Calculated properties

1. Ni-Co-Al compound Ni₃Co₄Al in #123: r²SCAN density of states within about 0.4 eV of the Fermi level 0.824 states/eV per atom, spin polarisation near the Fermi level -67.94 %, largest spin moment on one atom 1.849 μB
2. Ti-Pd compound Ti₃Pd₄ in #148, neutral Ti vacancy, supercell of 28 atoms: r²SCAN density of states within about 0.4 eV of the Fermi level 0.967 states/eV per atom
3. Ti-Fe-Zn compound Ti₄FeZn in #123, neutral Fe vacancy, supercell of 24 atoms: GGA-PBEsol density of states within about 0.4 eV of the Fermi level 0.873 states/eV per atom
4. scandium titanium nitride Sc₃Ti₅N₈ in #166: GGA-PBEsol density of states within about 0.4 eV of the Fermi level 0.344 states/eV per atom
5. scandium zinc carbide Sc₃ZnC in #63: GGA-PBEsol density of states within about 0.4 eV of the Fermi level 0.985 states/eV per atom, shear modulus (Hill average) 41.30 GPa, Young's modulus (Hill average) 106.4 GPa, Poisson's ratio (Hill average) 0.289, longitudinal speed of sound in a polycrystal 5.870 km/s, transverse speed of sound in a polycrystal 3.199 km/s
6. Ca-Sc-Sn compound CaScSn₆ in #123, Sc-site Nb, 1 of 4 replaced: r²SCAN density of states within about 0.4 eV of the Fermi level 0.480 states/eV per atom
7. La-Ir-Ga compound LaIrGa₃ in #42: r²SCAN density of states within about 0.4 eV of the Fermi level 0.531 states/eV per atom
8. Ba2 Br1 Cu1 I1 O2 in #107: DFT-LDA density of states within about 0.4 eV of the Fermi level 0.410 states/eV per atom